DFT results

Calculations on YScS2 (No. 166) with DFT-r2SCAN yield a formation energy of -2.18 eV per atom.